First-principles data

- monoclinic Mo3WS6Te2 (space group Pm, no. 6), neutral interstitial H atom (H(i)), 24-atom supercell, referenced to the pure elements: rVV10 energy of formation 1.21 eV
- trigonal In3AgLa2 (space group P3m1, no. 156), neutral vacancy on the La sublattice (V(La)) (site 2 of 2), 36-atom supercell, referenced to the pure elements: GGA-PBEsol energy of formation 2.88 eV
- hexagonal MnTaB4 (space group P6/mmm, no. 191), neutral B-on-Mn antisite (B(Mn)), 48-atom supercell, referenced to the pure elements: LDA (remark: doubtful: it includes the strain energy of another functional's geometry) energy of formation 3.75 eV
- Ta7Ir (space group Pm-3), neutral Ta vacancy (14-fold site), 32-atom cell, Ta-rich: r2SCAN+SOC energy of formation 3.60 eV